Simulation summary

[PBE0-D3(BJ)//ωB97X-D3(BJ)] gas-phase EI fragmentation pathway Sb(NCO)₃ + e⁻ → [Sb(NCO)₂]⁺ + NCO + 2e⁻ (remark: not checked against measurements): thermochemical threshold energy at 0 K = 11.33 eV
[rev-vdW-DF2] the reaction CH3OH* → CH3O* + H* on Ir(111) precovered with 1.9 (Cp) per nm², 1.61 nm² cell (remark: the layer has a lower arrangement that the search missed): O-H distance in the transition state (breaking bond) = 1.41 Å, magnitude of the transition state's imaginary frequency (rigid slab) = 1015 cm-1, net Bader charge on the adsorbate in the transition state = -0.24 e, zero-point correction to the forward barrier = -0.17 eV
[r2SCAN on r2SCAN+rVV10 geometries] a free-standing (101) film of 6 cation layers cut from anatase (I41/amd) TiO2, 2×1 cell, bare, doped with 1 Ce for Ti per 39 Å² cell, dopants in the second cation layer (remark: not checked against measurements): solution energy (taking up fluorite CeO2 and giving off rutile TiO2) = 1.985 eV per Ce, change on doping in the vacuum-level step (face near the dopants minus far face) = 0.00 eV
[TASK] N on O's site near the interface of amorphous Al2O3 on amorphous In3GaZn2O8, 0.2 Å into the amorphous Al2O3 from interface 1, at a site bonded to 3 Al (remark: one site in one model; not converged with the cell's size; the same calculation in HSE06 missed its lab check): transition level above valence band of amorphous In3GaZn2O8 (+2/+1) = 0.43 eV
[DD-PBE0 on HSE06 geometries] zinc-blende GaAs [F-43m], Se on As's site next to a vacancy of Ga, charge -1, spin 1/2, about Cs symmetry, nucleus: As with 4 Ga at 2.45 to 2.49 Å, 4.17 Å from the atom with the most spin, mean of 2 alike (remark: probably depends on the cell's size; the isotropic part lacks core polarization): isotropic ⁷⁵As hyperfine coupling a = 14.5 MHz, axial ⁷⁵As hyperfine coupling b (A∥ = a + 2b) = 15.9 MHz
[HSE06 on r2SCAN geometries] amorphous In-Ga-Zn oxide (In:Ga:Zn = 2:3:1), Ga atom (bonded to 5 O; 3.66 Å from the defect) at interstitial H (charge -1; as H on metal; nearest metals Ga at 1.5 Å, Ga at 2.4 Å, Ga at 2.8 Å, Ga at 3.1 Å and Ga at 3.3 Å) (remark: such values missed their lab check; a learned potential made the glass; usually not the lowest form at this charge; includes a lasting rearrangement of the glass): quadrupole coupling C_Q of ⁷¹Ga = 13.9 MHz
[TASK] vacant O site near the boundary between HfO₂/SiO₂ and a Si₀.₇₅Ge₀.₂₅(001) layer constrained to the in-plane Si lattice constant, 2.5 Å into the amorphous SiO2 from interface 1, the upper (001) face of Si0.75Ge0.25 against SiO2, at a site bonded to 2 Si (remark: one site in one model; shallow levels aren't counted): stable charge across the gap of Si0.75Ge0.25 = 0.00 e
[HISS] Si, C_Si-Feᵢ, net spin 3 μB at charge +1 and 2 μB at charge 0, in a metastable form at charge +1 (remark: the pair isn't bound at some charges; from an extrapolated curve; such barriers missed their lab check, and real ones can be far lower): classical capture barrier from the configuration-coordinate curves (hole capture at charge 0) = 2.13 eV
[HSE] monoclinic HfO₂ [P2₁/c], Sc_Hf-W_Hf, charge -1, spin 1, about C1 symmetry, nucleus: Hf with 7 O at 2.04 to 2.25 Å, 3.42 Å from the atom with the most spin (remark: hardly checked against measurements for such a metal; the isotropic part lacks core polarization): principal ¹⁷⁷Hf hyperfine value (smallest in size) = 7.68 MHz, principal ¹⁷⁷Hf hyperfine value (middle in size) = 8.14 MHz, principal ¹⁷⁷Hf hyperfine value (largest in size) = 8.68 MHz
[PW6B95-D3(BJ)//ωB97X-D3(BJ)] the product complex of the gas-phase protolysis Pt(NH2)3F3 + NH3 → Pt(NH2)4F2 + HF, singlet (remark: not checked against measurements; spin-contaminated): enthalpy at 298 K relative to the separated reactants = -54.5 kJ/mol
[PBEsol + Kubo-Greenwood] amorphous Ti72C18N10, melt-quenched, atoms at rest (remark: the same calculation in r2SCAN missed its lab check on glasses; a learned potential made the glass): residual resistivity = 194 μΩ cm
[BEEF-vdW + harmonic transition-state theory on rescaled rev-vdW-DF2 geometries and vibrations] near-surface diffusion of atomic Cl into the Cu(111) slab, 2.0 Cl atoms/nm², from its most stable site on the surface to that 2.15 to 4.3 Å deep (remark: not checked against measurements; a whole plane shifted sideways, so it may depend on the slab's size; the saddle leads to a state with a displaced host atom): log10 of the rate constant in s⁻¹ (200 °C) = -35.6, log10 of the rate constant in s⁻¹ (300 °C) = -27.3, log10 of the rate constant in s⁻¹ (400 °C) = -21.4
[HISS] α-quartz SiO2 [P3221], C on O's site next to interstitial Cu, net spin 2 μB at charge +1 and 1 μB at charge 0 (remark: the spin is unsure; such values missed their lab check): vertical emission energy if radiative (electron capture at charge +1) = 3.73 eV, vertical photoionization energy (electron release from charge 0) = 6.28 eV, vertical emission energy if radiative (hole capture at charge 0) = 2.69 eV, vertical photoionization energy (hole release from charge +1) = 5.24 eV
[r2SCAN+rVV10 on rescaled rev-vdW-DF2 geometries] outward diffusion of H at the Al-terminated θ-CuAl2(001) surface, 1.4 H atoms/nm², from its most stable site 2.15 to 5 Å deep to that up to 2.15 Å deep (remark: not checked against measurements): overall barrier (without zero-point energy) = 0.31 eV
[r2SCAN ΔSCF on r2SCAN+rVV10 geometries] amorphous Ta2O5 with 4.7 OH per nm², surface Ta atom (bonded to 6 O; 3.8 Å below the adsorbate-free surface's top heavy atom) beside intact adsorbed MoO2Cl2, coverage 0.79 per nm² (remark: its lab check passed, but had no case like this; one small patch, and a learned potential made the glass; the surface is metastable, as it has a lower form; its calibration, in a metal, may not carry over; less sure for a transition metal in a compound): core-level Ta 4f7/2 binding energy (from the vacuum level of the adsorbate-free surface, calibrated to one measured line) = 30.98 eV
[GGA-PBEsol] B1 BaO with 2 substitutional Ca on the Ba sublattice per 16-formula-unit supercell, one quasi-random cell, stress-free (remark: not checked against measurements): energy relative to 0.875 rock-salt BaO + 0.125 rock-salt CaO = 78.4 meV per formula unit